Formula & Symmetry & Case & Theory & Remark & Result \\
\hline
Ba2Ag2Se3 & #2 & neutral Se vacancy (V_Se) (3-fold site), 28-atom cell & r²SCAN & - & avg. 1NN radial relaxation around the defect (+ outward, − inward) -0.450 Å; greatest distance moved by any host atom 1.319 Å \\
Cu2ZnGa2S5 & #8 & - & rSCAN & - & median energy of optical transitions 5.894 eV \\
Ca3Pt2Rh2Ge4 & Immm & neutral Rh-on-Ge antisite (3-fold site), 33-atom cell, from the pure elements & LDA & doubtful: it includes the strain energy of another functional's geometry & formation enthalpy 1.15 eV \\
SiN2 & Pa-3 & B substituting for N, 1 in 16 & LDA & doubtful: the moment doesn't fit the electron count, so bands are partly filled on this k-mesh & net μ_spin per cell 1.772 μB; maximum local spin moment 0.521 μB \\
Ti3Ru4Al & #139 & - & PET-OMAD-S (machine-learned potential) & - & E_form -0.78 eV per atom \\
CaNi2Cu4 & I4/mmm & - & vdW-DF-cx & doubtful: it includes the strain energy of another functional's geometry & E_form -0.04 eV per atom \\
PtIBrCl & #5 & - & GGA-PBEsol & - & E_form -0.42 eV per atom \\
TaCo2Al & #225 & Ta-site Sn (Sn_Ta), 1 in 8 & r²SCAN & - & density of electronic states g(E) within roughly 0.4 eV on either side of the Fermi level 0.221 states/eV per atom; spin polarisation near the Fermi level 94.93 %; net μ_spin per cell 15 μB; maximum local spin moment 1.200 μB \\
Ga2Al6N4SbAs3 & #8 & - & r²SCAN & - & theoretical band gap 0.00 eV \\
Rb2MoO2S2 (001) surface & #15 & 12.7 Å film & HSE06 & - & ionisation energy 6.30 eV \\
Ca4PBr5 & #12 & P-site Sb (Sb_P), 1 in 4 & HSE06 & - & substitutional energy 0.84 eV \\
NbMoCr4 & #216 & Mo-site vanadium, 1 in 4 & HSE06 & - & density of electronic states g(E) within roughly 0.4 eV on either side of the Fermi level 0.863 states/eV per atom \\
WTi8CrC10 & #12 & - & r²SCAN & - & density of electronic states g(E) within roughly 0.4 eV on either side of the Fermi level 0.221 states/eV per atom; spin polarisation near the Fermi level 9.72 %; maximum local spin moment 2.140 μB \\
ordered Ga0.75Al0.25Sb & #115 & neutral F interstitial defect (F_i), 32-atom cell, from the pure elements & r²SCAN & - & formation enthalpy -2.40 eV \\
Be6NiZn (11-20) surface & #166 & 5.5 Å film & r²SCAN & - & average nearest-neighbour interatomic distance 2.208 Å; height difference between the highest and lowest nuclei in the film 4.405 Å; min. internuclear distance 2.153 Å \\
Mg5VO6 & C2/m & F substituting for O (site 2 of 2), 1 in 18 & r²SCAN & - & net μ_spin per cell 10 μB; maximum local spin moment 2.619 μB \\